orthorhombic Ta2NbAsP2 (Amm2), (010) slab, thickness t = 5.0 Å
functional: vdW-DF
electronic DOS in a window of about ±0.2 eV centered on the Fermi energy: 0.558 states/eV per atom